## Ca₂NiN₂ [I4/mmm, no. 139]
PBE0 results
largest spin moment on one atom: 1.323 μB

## Ba₂Fe₂OS₂F₂ [I4/mmm, no. 139]
HSE06 hybrid DFT results
largest spin moment on one atom: 3.531 μB

## V₃FeO₆ [R3, no. 146]
HSE06 hybrid DFT results
largest spin moment on one atom: 4.145 μB
energy of mixing from Fe2O3 and V2O3 in the R-3c structure: -87.30 meV/atom

## B-gadolinium sesquioxide
DFT (PBEsol) results
largest spin moment on one atom: 6.851 μB